First-principles data

| crystal | system | functional | ionization potential [eV] |
|---|---|---|---|
| molybdenum diselenide | nanosheet, two layers, turned 180°, Se over a hollow | r2SCAN+rVV10 | 5.30 |